Simulation summary

HSE06 hybrid DFT predicts that orthorhombic ZrTaSiGe3 (Pmm2) (2 + 2 superlattice) has a formation energy from the elements of -0.30 eV atom⁻¹.
SevenNet-0 (machine-learned potential) predicts that orthorhombic Pt5Cd (Cmmm) has an elastic Debye temperature θD of 182.6 K.
HSE06 hybrid DFT predicts that Ba2CaMgCd2Sb2As2 (Cm) has an average nearest-neighbor distance around Ba (CN = 11) of 3.707 Å.
HSE06 hybrid DFT predicts that orthorhombic RbTlF2 (Amm2) (1 + 1 superlattice) has a calculated VBM–CBM gap of 3.98 eV.
r2SCAN meta-GGA gives Sc2HfZrN4 (P4/mmm) (1 + 1 superlattice) a calculated VBM–CBM gap of 0.00 eV.
r2SCAN meta-GGA predicts that tetragonal Zr2TaSb (P4/mmm) has an electronic density of states near the Fermi level (within about 0.4 eV) of 0.603 states/eV per atom.
DFT (PBEsol) predicts that monoclinic AuIn2Sn2Sb (P2/c) (2 + 2 superlattice) has an average volume per atom of 27.1 Å3/atom.
PBEsol+DMFT gives tetragonal Y2RuZnB (P4/mmm) a maximum PM-phase persistent d-shell moment of 0.080 μ_B, a max. d-shell μ_inst of 1.476 μ_B and a ratio of the quasiparticle effective mass to the band mass of 1.040.
LDA+U gives trigonal Cs2MnCdBr6 (P-3m1) (1 + 1 superlattice) (remark: doubtful) a direction-averaged hole mass mh (harmonic mean) of 0.856 mₑ.
r2SCAN+rVV10 gives tetragonal Fe2Pt3Ni (P4/mmm) a net magnetization of 1.39 μB per atom.
vdW-DF3-opt1 predicts that Ti6HfAl (P-6m2) (1 + 1 superlattice) has an electronic density of states near the Fermi level (within about 0.4 eV) of 1.168 states/eV per atom.
DFT (PBEsol) predicts that ScInTe2 (P-3m1) (1 + 1 superlattice) has a calculated VBM–CBM gap of 0.00 eV.
PBEsol+DMFT predicts that tetragonal MgIr2CoC (P4/mmm) has a calculated VBM–CBM gap of 0.00 eV.
PET-MAD-S 1.6 (machine-learned potential) gives monoclinic In4HgSeTeS (P2/m) (1 + 1 superlattice) a bulk modulus of 46 GPa.
PET-OMAD-S (machine-learned potential) gives tetragonal PtSiGe (P4/mmm) (2 + 2 superlattice) a formation energy from the elements of -0.44 eV atom⁻¹.
r2SCAN meta-GGA predicts that Cu2AlInBr8 (C2) (1 + 1 superlattice) has an average volume per atom of 30.7 Å3/atom.
PET-OMat-S (machine-learned potential) predicts that rhombohedral ordered Cd0.5Hg0.5S (R3m) has a formation energy from the elements of -0.38 eV atom⁻¹.
PET-OMat-S (machine-learned potential) gives tetragonal SrMg2SnGe (P4/mmm) (2 + 2 superlattice) a formation energy from the elements of -0.44 eV atom⁻¹.
MACE-MPA-0 (machine-learned potential) predicts that half-Heusler TmPtSb has an average volume per atom of 23.3 Å3/atom.
DFT-LDA gives tetragonal ScTiGa (P4/nmm) (remark: doubtful: it includes the strain energy of another functional's geometry) a formation energy from the elements of -0.45 eV atom⁻¹.
PET-OMAD-S (machine-learned potential) predicts that tetragonal ZnGa2S4 (P-42m) has a formation energy from the elements of -0.75 eV atom⁻¹.
r2SCAN meta-GGA gives orthorhombic CuNiAlB2 (Cmmm) (2 + 2 superlattice) an electronic density of states near the Fermi level (within about 0.4 eV) of 0.322 states/eV per atom.
r2SCAN meta-GGA predicts that tetragonal VZnCd2 (P4/mmm) (remark: doubtful: it includes the strain energy of another functional's geometry) has a formation energy from the elements of 0.22 eV atom⁻¹.
r2SCAN meta-GGA predicts that FeCoRuGe (R-3m) (2 + 2 superlattice) has a bulk modulus of 224 GPa.
WC predicts that NbNi2 (Immm) has an electronic density of states near the Fermi level (within about 0.4 eV) of 0.756 states/eV per atom.
PBEsol+DMFT predicts that Sr2CoGe (R3m) has a maximum PM-phase persistent d-shell moment of 0.317 μ_B, a max. d-shell μ_inst of 1.413 μ_B and a ratio of the quasiparticle effective mass to the band mass of 1.305.
r2SCAN meta-GGA predicts that orthorhombic ZrTiSi (Pma2) (2 + 2 superlattice) has an average nearest-neighbor distance around Zr (CN = 5) of 2.736 Å.
r2SCAN meta-GGA gives hexagonal Zr2PdAuGa2 (P-6m2) (1 + 1 superlattice) a density of 9.824 g/cm³, an average nearest-neighbor distance of 2.712 Å, an a-axis lattice constant of 4.484 Å, a cell parameter along the c axis of 6.071 Å, an average nearest-neighbor distance around Pd (CN = 11) of 2.884 Å and an average nearest-neighbor distance around Au (CN = 11) of 2.905 Å.
DFT (PBEsol) predicts that cubic TiFe2Al (Fm-3m) has an a-axis lattice constant of 5.755 Å, a density of 6.500 g/cm³, an average nearest-neighbor distance of 2.492 Å and an average nearest-neighbor distance around Ti (CN = 8) of 2.492 Å. In the lab, TiFe2Al (Fm-3m) shows a = 5.879 Å (L2_1).
SevenNet-0 (machine-learned potential) predicts that Hg5ZnSeSTe4 (P3m1) (1 + 1 superlattice) has an average volume per atom of 33.0 Å3/atom.
r2SCAN meta-GGA predicts that triclinic La2C2N4BrCl (P-1) (2 + 2 superlattice) has an average nearest-neighbor distance around Br (CN = 16) of 3.324 Å.
r2SCAN meta-GGA predicts that orthorhombic GdCu2 (Imma) has a net magnetization of 2.49 μB per atom.